Calculated properties

Within r²SCAN+rVV10, a free-standing (001) film of 6 cation layers cut from antipolar orthorhombic (Pbca) Hf0.5Zr0.5O2 (indexed on a 10.0 × 5.2 × 5.1 Å cell, Hf and Zr in alternate planes, bare, doped with 1 Si for Hf per 53 Å² cell, dopants in the second cation layer) (remark: not checked against measurements) is found to have a mean Si ECoN of 4.7, a ⟨d_bond⟩ of Si of 1.725 angstrom, a ⟨q_Bader⟩ of Si of 3.22 e and an average bond vector change in regions remote from the dopants of 0.02 angstrom.